r²SCAN+rVV10 run on polar Pca2₁ orthorhombic HfO2, σ = 0 finished: mean Bader charge of Hf = 2.73 e, mean Bader charge of O = -1.37 e